Calculated properties

When tetragonal AlZr in P4/mmm is calculated with HSE06, the calculated band gap is 0.0 eV. In experiments on AlZr (Cmcm), the band gap is 0 eV (metallic, no gap). When 6H-silicon carbide (+2.4% isotropic strain within the (0001) plane) is calculated with r2SCAN, the calculated band gap is 2.3 eV. In the lab, unstrained SiC (6H, P63mc) shows a band gap of 3.0 eV (300 K). When tetragonal AuPt5 in P4/mmm (under 10 GPa) is calculated with TM, the calculated band gap is 0.0 eV. We ran HSE12s on tetragonal AlNi2Mg in P4/mmm (+2.25% [110] uniaxial strain, lateral dimensions fixed) and found that its calculated band gap is 0.0 eV. We ran CAM-B3LYP on monoclinic ZnCd5S4Te2 in Cm and found that its calculated band gap is 3.8 eV. We ran HSEsol on rhombohedral InHgPSe in R3m and found that its calculated band gap is 0.6 eV. When tetragonal VTaSi2P2 in P4mm (fixed TaVSi2As2 cell) is calculated with HSE06, the calculated band gap is 0.0 eV. We ran HSE06 on rhombohedral CuKF2 in R-3m and found that its calculated band gap is 3.9 eV.